We ran r2SCAN on Ir6Cd3Al2Ga (space group Cmmm) and found that its mean distance from Ga to its 8 nearest neighbours is 2.577 Å. When Pd6In3HfGa2 (space group Cmmm) is calculated with r2SCAN, the mean distance from Ga to its 8 nearest neighbours is 2.671 Å. When Mg3Hf3Ir3In2Ga (space group Imm2) is calculated with HSE06, the mean distance from Ga to its 8 nearest neighbours is 2.740 Å. We ran r2SCAN on Y2Zr2Ir4AlGa (space group C222) and found that its mean distance from Ga to its 8 nearest neighbours is 2.780 Å. When Ta3Fe3Ni3Al2Ga (space group Imm2) is calculated with r2SCAN, the mean distance from Ga to its 8 nearest neighbours is 2.588 Å.